With GGA-PBEsol, we obtain for MgGeP2 (I-42d) (+2% biaxial strain in the (001) plane) a direction-averaged hole mass mh (harmonic mean) of 0.261 m_e, a median ħω of optical transitions of 4.057 eV, an E(ε) − E(0) of 3.681 meV per atom and an average in-plane normal stress (+ tensile, − compressive) of 1.336 GPa. With PBE0, we obtain for CsAgGeF₆ (P312) a calculated Eg of 5.86 eV. With vdW-DF-cx, we obtain for Tl4F3Br (Pmmm) (remark: doubtful) a direction-averaged hole mass mh (harmonic mean) of 0.384 m_e. With r²SCAN, we obtain for GeSi4C (Imm2) (+2.4% uniaxial strain along [010]) a cell volume per atom of 17.2 Å³ per atom.